We ran r2SCAN+SOC on Au2TiAl [No. 225] (r2SCAN structure) (remark: the lattice has imaginary phonons at 295 K in one or more functionals) and found that its average Fermi velocity is 5.80 ×10⁵ m/s.

When Sc(OH)2(H2O)-OSc(OH)2(H2O) in an aqueous medium (before any attack on the bond shown by the dash, its lowest tautomer has a proton moved) is calculated with ωB97M-V/SMD//B3LYP-D4, the Wiberg bond order between the central Sc and the leaving O is 0.47, the IAO atomic charge at the Sc centre is 1.46 e, the partial charge on the leaving oxygen from intrinsic atomic orbital analysis is -0.84 e, the E(HOMO) is -10.714 eV and the orbital energy of the possibly diffuse LUMO is 0.479 eV.

We ran rev-vdW-DF2//r2SCAN+rVV10 on the reaction Hf(NMe2)4 → Hf(NMe2)3* + NMe2* (Hf(NMe2)4 = tetrakis(dimethylamido)hafnium) at a full inhibitor layer of C6H6 (bound by C6H6 → C6H5* + ½ H2; 2.7 per nm²) on W (110), bare (1.48 nm² cell) (remark: not checked against measurements; from a constrained structure, not a true saddle; the inhibitors move aside, over an unknown barrier) and found that its E_TS relative to the separated reactants is 2.22 eV, its surface reaction barrier starting from the adsorbed state is 3.01 eV and its change in transition-state energy on inhibition, inhibited minus uninhibited, most favourable site on each surface is 5.22 eV.

We ran HSE06 on r2SCAN geometries on an O atom (bonded to 2 In and 1 Ga at 1.85 to 2.25 Å) in amorphous phase of In-Ga-Zn-O with 4:1:1 cation stoichiometry (defect-free, quenched sample 3) (remark: such values missed their lab check; a learned potential made the glass) and found that its ¹⁷O NMR quadrupolar coupling parameter C_Q is 5.84 MHz.

When a full inhibitor layer of trimethoxy(propyl)silane (bound by Si(nPr)(OMe)3 + H* → SiC5H13O2* + CH4O) on TiN(111), with a full layer of O in the places of the next N, and H on one O in three (1.62 nm² cell, 1.8 molecules per nm²) is calculated with r2SCAN+rVV10 (remark: this method missed its lab check on layers' densities and losses), the reaction energy per molecule, averaged over the layer is -0.84 eV and the reaction energy for returning the most weakly bound molecule to the layer is -0.73 eV.

When CaRh2P2 [I4/mmm] (r2SCAN structure) is calculated with r²SCAN, the G/A (ballistic) across (001) is 0.493 ×10¹⁵ S/m², the G/A (ballistic) across (100) is 0.299 ×10¹⁵ S/m², the G/A (ballistic) across (110) is 0.298 ×10¹⁵ S/m², the G/A (ballistic) across (101) is 0.329 ×10¹⁵ S/m² and the G/A (ballistic) across (111) is 0.316 ×10¹⁵ S/m².

We ran r2SCAN+rVV10 on the etch step (*Si)GeF3 + HF(g) → *SiH + GeF4(g) (HF breaking the last Ge-Si back bond; once the site has reacted with 2 F2) on Si0.5Ge0.5(100)(2×1) with one F per dimer atom (at a site where one Ge atom starts bonded to F at 1.70, F at 1.74, F at 1.75, Si at 2.38 Å, 1.22 nm² cell) (remark: this method missed its lab check on barriers; one random arrangement of the alloy) and found that its E(TS) − E(adsorbed state) is 2.04 eV, its transition state energy with respect to the separated reactants is 1.65 eV, its reverse activation energy from the adsorbed products is 2.13 eV and its overall barrier height with desorption, max(E_j − E_i) for state j after state i is 2.04 eV.

We ran r2SCAN-D4//ωB97X-D3(BJ) on electron-impact ion-pair formation from gas-phase AlH2(AsH3) giving AlH(AsH3)⁺ and H⁻ (remark: not checked against measurements) and found that its thermochemical threshold at 0 K is 8.72 eV.

When the gas-phase dissociative ionization e⁻ + Ir(EtCp)(CO)2 → Ir(EtCp)(CO)⁺ + CO + 2 e⁻ is calculated with ωB97M-V//ωB97X-D3(BJ) (remark: not checked against measurements; far from the other functionals), the thermochemical threshold at 0 K is 9.46 eV.

When (Zn, Hf)-codoped w-Al0.67Sc0.33N with Zn on 8.33% and Hf on 8.33% of cation sites (stress-free, one quasi-random Al24Sc16Hf4Zn4N48 cell, single domain) is calculated with r2SCAN+rVV10 (remark: not checked against measurements), the piezoelectric stress constant e31 is -0.76 C m⁻², the piezoelectric stress constant e15 is -0.21 C m⁻² and the thin-film piezoelectric stress constant e31,f (clamped) is -3.43 C m⁻².

When the etch step (*C)3SiH + H2O(g) + H2O(g) → (*C)3Si(OH) + H2(g) + H2O(g) (H2O replacing H, with a second H2O as the proton's relay) on SiC (4H polytype, (0001) surface, each top Si singly H-terminated) (0.98 nm² cell) is calculated with transition-state theory on HSE06-D3(BJ)//r2SCAN+rVV10 with a ωB97M-V cluster correction (remark: r2SCAN+rVV10 missed its lab check on barriers; on the hexagonally stacked one of this polytype's two terraces), the log10(k/s⁻¹) for barrier crossing from the adsorbed state at 25 °C is -14.4, the log10(k/s⁻¹) for barrier crossing from the adsorbed state at 250 °C is -4.7 and the log10(k/s⁻¹) for barrier crossing from the adsorbed state at 600 °C is 0.3.

We ran B2GP-PLYP-D3(BJ)//ωB97X-D3(BJ) on the gas-phase dissociative ionization e⁻ + ScCl3(AsH3) → ScCl2(AsH3)⁺ + Cl + 2 e⁻ (remark: not checked against measurements) and found that its thermochemical threshold at 0 K is 11.59 eV.

When tailed-C7 adsorbed on Mo(110) (tailed-C7: a ring of six bare carbon atoms with a seventh on it) is calculated with rev-vdW-DF2 (remark: this method missed its lab check), the ΔE_form (ref. CH4(g) and H2(g)) is 8.64 eV.

When a Rh_Zr center in monoclinic zirconia (net spin 1 μB at charge -2 and 0 μB at charge -3) is calculated with r²SCAN (remark: one charge is never the lowest (negative U); the host also self-traps holes; such energies were too low in their lab check), the vertical optical emission energy, defect to valence band, charge -3 before capture is 2.33 eV and the E_opt (vertical), hole photoionization to the valence band from charge -2 is 3.95 eV.

We ran r2SCAN-D4/SMD//B3LYP-D4 on Ge–H bond scission by HF2⁻(aq) in the SiGe model cluster Ge(SiH3)2(OH)–H (3 further explicit waters, etchant at 1 mol/L, direct path with no adduct) (remark: this method missed its lab check) and found that its G(reactant complex) − G(separated reactants) at 25 °C is 15.8 kJ/mol, its Gibbs energy of activation Δ‡G from separated reactants (germanium–fluorine bond formation, germanium–hydrogen bond cleavage and hydrogen transfer, T = 25 °C) is 94.1 kJ/mol and its relative Gibbs energy of the post-reaction complex (25 °C, separated reactants as zero) is -9.1 kJ/mol.

We ran r2SCAN + T-matrix and Boltzmann transport on a Nb_Ga center in monoclinic gallium oxide (octahedral Ga site, charge +2, no free-carrier scattering, 1e20 defects/cm³, averaged over directions) (remark: this method missed its lab check on dopants that give free carriers; the defect's scattering is probably a little low) and found that its lattice thermal conductivity at 300 K with defect scattering from force-constant changes only is 15.5 W/m·K.

We ran rev-vdW-DF2 on a dinickel silicide(001) slab [No. 62] (outer planes as cut: Si/Ni/Ni/Si at depths of 0.0/0.4/1.2/1.6 Å, axes: 5.0 × 3.7 × 7.0 Å) (remark: not checked against measurements) and found that its work function φ is 5.05 eV. Measurements on Ni2Si (Pnma) find a work function of 4.94 eV.

When a Zn atom (neighbours O at 1.93, 2.00, 2.03 and 2.08 Å; nearest metal Zn at 2.78 Å; 2.78 Å from the defect) at interstitial H (charge +1; as a hydroxyl; nearest metals Zn at 2.3 Å, In at 2.5 Å, Zn at 2.7 Å, Zn at 2.7 Å and Zn at 2.8 Å) in amorphous InZnO_x (In/Zn = 1/3) is calculated with HSE06 ΔSCF on r2SCAN geometries (remark: not checked against measurements; a learned potential made the glass; includes a lasting rearrangement of the glass; without the cell's charged background, about 0.2 eV higher per unit of positive charge), the ΔBE(Zn 2p) relative to the Zn mean in the defect-free film is -0.12 eV.

We ran HSE06 on a Si dangling bond (backed by three N) near the interface of Si3N4 on the polar faces of Al0.25Ga0.75N (5.1 Å into the amorphous Si3N4 from interface 2, the N face, (000-1), of Al0.25Ga0.75N against Si3N4, total charge +1, reaction: Si-H + H on an anion → bare Si + H2) (remark: one path at one site in one model; the H2 is bound to the site; not checked against measurements) and found that its reverse barrier is 0.58 eV.

We ran r2SCAN+rVV10 on the reaction Ti-O + H2O → Ti-OH + H-O of one molecule with one Ti-O bond in amorphous TiO2 (at one 1.92 Å bond picked for a low transition state, with the attacked Ti bonded to 5 O, and the leaving O to 3 Ti at angles of 105° and 114° to the bond, with the molecule beside it, before it reacts) (remark: a learned potential made the glass; other bonds change too) and found that its d(Ti–O) between the attacked and leaving atoms is 1.92 Å, its distance from the molecule-derived O to the attacked Ti site is 2.53 Å, its separation between the incoming molecule's O and the transferred H is 0.99 Å and its distance between the leaving O and the transferred H is 2.20 Å.

When CH3OH(ads) → CH2OH(ads) + H(ads) on Rh(111) at a Cl precoverage of 6.0 nm⁻² (1.01 nm² cell) is calculated with r2SCAN+rVV10//rev-vdW-DF2 (remark: the same calculation in rev-vdW-DF2 missed its lab check on clean surfaces' barriers; any barrier to entering the layer is left out; the slab's lower magnetic state isn't used), the saddle-point energy with respect to the gaseous reactant is -0.12 eV.

When the band of the rock of CH3 bonded to Ru and Si (mixed with the rock of CH3 bonded to Si; the highest in wavenumber of 3 such; one mode per cell) at the reacting site before the step Cl* + SiMe3* → SiMe3Cl (earlier: SiMe3Cl dissociates at its bond to Cl) on bare Ru(0001) (1.0 nm² cell) is calculated with r2SCAN+rVV10, the assigned motion's contribution to the vibrational band is 48 %.

When the N–Rb pair (neutral atoms, isolated) (lowest electronic state found, positive if the Rb end is positive) is calculated with scalar-relativistic r2SCAN, the μ(R = 1 Å) is 1.91 D, the μ(R = 1.1 Å) is 2.89 D, the μ(R = 1.2 Å) is 3.69 D, the μ(R = 1.3 Å) is 4.31 D, the μ(R = 1.4 Å) is 4.79 D and the μ(R = 1.5 Å) is 5.20 D.

We ran HSE06 on r2SCAN+rVV10 geometries on wurtzite GaN with Sc on 33.3% of the cation sites ((0001) film at -3% biaxial strain, one quasi-random Ga32Sc16N48 cell, uniform polarization reversal through the layered hexagonal structure) (remark: not checked against measurements) and found that its polarisation switching barrier is 507.7 meV per formula unit.

When the gas-phase dissociation SiH3CH2SiH2Me → SiH3CH2SiH2 + CH3 (parent molecule: 1,3-disilabutane) is calculated with PBE0-D3(BJ)//ωB97X-D3(BJ) (remark: not checked against measurements), the 0 K bond dissociation energy is 3.65 eV.

We ran r2SCAN+rVV10 on one He atom in SiO2 glass of ordinary density modelled by the bond-switching method (at one cell's lowest site, centred 3.1 Å from the nearest atom of the undisturbed glass, closest contact He to O 3.11 Å, at rest) (remark: the glass is a bond-switching model) and found that its highest harmonic vibrational wavenumber of the guest in the rigid glass is 90 1/cm and its harmonic vibrational frequency of the guest's 2nd highest mode with the glass atoms frozen is 80 1/cm.

We ran PBEsol ΔSCF on r2SCAN+rVV10 geometries on a surface Si atom (bonded to 3 Co and Si, and to N of the adsorbate; 0.1 Å above the adsorbate-free surface's top heavy atom) beside intact adsorbed N2O on adsorbate-free CoSi2(111) cut to expose an intact Si-Co-Si sandwich layer (coverage 0.91 per nm²) (remark: its lab check passed, but had no case like this; at best metastable, as a reacted form is lower) and found that its Fermi-referenced Si 2p3/2 XPS binding energy calibrated to a single measured peak is 99.69 eV and its Si 2p3/2 CLS relative to the substrate component is 0.11 eV.

We ran RPBE on interfacial Al at coincident Mo(110)/TiN(001) (one solute atom per 0.84 nm², matched at 12:10 surface cells, rotated by 26.2°, TiN strained by -1.9% and -4.1%) (remark: not checked against measurements; an idealized interface, with no sites tried inside the TiN) and found that its min E_seg vs. substitutional solute in bulk Mo (E_seg < 0: segregation favored) is -0.01 eV.

We ran ωB97M-V//ωB97X-D3(BJ) on the SnCl3 + CH3Cl abstraction channel of the gas-phase SnCl4 + CH3 reaction and found that its Eckart transmission coefficient for the highest-energy transition state at 100 °C is 1.2, its Eckart transmission coefficient for the highest-energy transition state at 200 °C is 1.1, its Eckart transmission coefficient for the highest-energy transition state at 300 °C is 1.1 and its Eckart transmission coefficient for the highest-energy transition state at 400 °C is 1.1.

When breakdown of CHCCHCHC already adsorbed on nickel (111) into CCHCHC* and CH* is calculated with optB88-vdW//rev-vdW-DF2 (remark: the same calculation in rev-vdW-DF2 missed its lab check), the activation barrier relative to the adsorbed reactant is 1.18 eV.

We ran r2SCAN+rVV10 on La,Ce-codoped m-Hf0.5Zr0.5O2 (P21/c), 6.25% La and 3.12% Ce per cation site, compensating V_O on 1.56% of O sites (stress-free, one quasi-random Zr15Hf14La2CeO63 cell) and found that its density (ρ) is 7.771 g/cm^3 and its effective polar phonon frequency ω_eff is 326 1/cm.

When a N_Al center in aluminum nitride (net spin 1 μB at charge -1 and 2 μB at charge -2) is calculated with r²SCAN (remark: such energies were too low in their lab check), the vertical excitation energy from the defect level to the CBM, initial charge state -2 is 3.32 eV and the vertical optical emission energy, defect to valence band, charge -2 before capture is 1.59 eV.